Calculated properties

| Formula | Symmetry | Functional | Largest lasting magnetic moment of any d shell in the paramagnetic regime [μB] | Maximum equal-time d-shell moment [μB] | Quasiparticle mass enhancement |
|---|---|---|---|---|---|
| Pd3Sn | Fm-3m, cubic | PBEsol+DMFT | 0.012 | 0.674 | 1.031 |